Q: What does B2GP-PLYP-D3(BJ)//ωB97X-D3(BJ) give for the gas-phase ion-pair formation e⁻ + CoH2Cl → CoHCl⁺ (rearranged) + H⁻ + e⁻ (remark: not checked against measurements; a ground state's spin is unsure; a species has a lower, rearranged form)?
A: The thermodynamic energy threshold E_thr at 0 K is 8.67 eV.

Q: What does B2GP-PLYP-D3(BJ)//ωB97X-D3(BJ) give for the gas-phase dissociative ionization e⁻ + iBu → iPr + CH2⁺ + 2 e⁻ (parent molecule: isobutyl radical) (remark: not checked against measurements)?
A: The thermodynamic energy threshold E_thr at 0 K is 14.27 eV.